Computed values

## Ti3Pb2SrO9 [No. 6], neutral O monovacancy (V_O) (site 6 of 9), 30-atom supercell, referenced to the pure elements
PBEsol results
formation energy: 4.96 eV

## CaLaY2Ru [P4/mmm]
HSE06 results
density of states within about 0.4 eV of the Fermi level: 0.788 states/eV per atom